First-principles data

DFT (r2SCAN) run on YScO3 in Pnma, +1% uniaxial strain along [100] finished: onset energy of strong light absorption (abs. coeff. 10/μm) = 5.403 eV, reflectance at 589 nm = 12.93 %, n at 589 nm = 2.123, imaginary refractive index (589 nm) = 0.000, n at 193 nm = 2.833, imaginary refractive index (193 nm) = 0.987
SevenNet-0 (machine-learned potential) run on hexagonal Y3CoScS7 in P6_3, No. 173 finished: isotropic shear modulus μ (Hill approximation) = 12.94 GPa, polycrystalline Young's modulus (Hill) = 36.13 GPa, C11 = 74.85 GPa, C12 = 51.86 GPa, C13 = 41.36 GPa, C33 = 102.6 GPa